Computed values

LaYTe3 in Cmcm, lanthanum vacancy, at the allowed chemical potentials that minimize its formation energy; r2SCAN+rVV10 with HSE06 band edges (remark: further charges may be stable); energy of defect formation with the Fermi level at the gap centre 1.95 eV
Ca3ZnO4 in P4/mmm, (210) surface, ending in CaZnO2 over Ca2O2, from the bulk band edges; HSE06; VBM depth below vacuum 4.8 eV
defect chalcopyrite zinc aluminum selenide, hydrogen interstitial defect, at the allowed chemical potentials that minimize its formation energy; r2SCAN with HSE06 band edges; E_f(q = +1, EF = E_VBM) 0.01 eV; E_f(q = 0, EF = E_VBM) 2.78 eV; E_f(q = -1, EF = E_VBM) 3.80 eV
SmZnTl (20-23) in P6_3/mmc, Tl-terminated, with Sm beneath; r²SCAN; work function Φ 3.8 eV
Co8RuS8 in Fm-3m; r²SCAN; E_form -0.5 eV per atom
Tb6FeBi2 in P-62m, (10-10) surface, ending in Tb over Bi and Tb; r2SCAN+rVV10 (remark: 4f moments left out); Fe magnetic moment (topmost sites, within atomic spheres) 2.61 μB
PtF4 (platinum tetrafluoride) in Fdd2, oxygen-for-fluorine substitution, Wyckoff site 16b, x = 0.12, y = 0.09, z = 0.26; HSE06; transition level ε(0/-1) measured from the VBM 2.62 eV; transition level ε(0/-1) measured down from the CBM 0.81 eV
TaV4W (311) in F-43m, Ta-terminated, with 3 V beneath and, on the other side, V-terminated, with W beneath; r²SCAN; mean surface energy γ 3.27 J/m2; azimuthally averaged mean surface stress (tensile > 0) 3.7 N/m
Ba8Al10O5(BO3)12 in P-1, beryllium-for-boron substitution, 2i, frac. coords. 0.32 0.15 0.09, growth conditions minimizing the defect's E_form; r2SCAN with HSE06 band edges (remark: further charges may be stable); energy of defect formation with the Fermi level at the gap centre 0.56 eV
MgMoTeO6 (magnesium telluromolybdate) in P2_12_12, oxygen vacancy, 4c position, (x, y, z) = (0.15, 0.28, 0.57), growth chemical potentials minimizing the defect's E_form; r2SCAN+rVV10 with HSE06 band edges (remark: further charges may be stable); energy of defect formation with the Fermi level at the gap centre 1.27 eV
CdS0.5Se0.5 in P63mc, random alloy; r2SCAN+rVV10; E_form -0.8 eV per atom
marcasite-type cobalt diselenide, isolated Ta solute atom; r²SCAN (remark: it replaces Co; with a chemical potential of -1.01 eV for the replaced atom); solution enthalpy referenced to the pure solute element -0.85 eV
Ca2Pt2Ga3Sn in Cm, (010) surface, ending in Ca2Pt2Ga3Sn over Ca2Pt2Ga3Sn; r²SCAN; work function Φ 4.0 eV
Ca3Al2N4 in C2/c, calcium vacancy, 4e (0, 0.1, 0.25); r2SCAN with HSE06 band edges; number of unpaired spins in charge state -1 1; number of unpaired spins in charge state -2 0.00
rhombohedral yttrium oxyfluoride, migration of the yttrium vacancy, 3- charge state; CCSD(T) embedded in RPA+ (remark: not checked against measurements); activation energy for one hop over the second-shortest distance (3.80 Å) 3.45 eV
PrPdZn (11-21) in P-62m, PdZn-terminated, with Pr beneath and, on the other side, terminated by 2 Pd, with 2 Pr beneath; r²SCAN; mean surface energy γ 1.04 J/m2; azimuthally averaged mean surface stress (tensile > 0) 0.8 N/m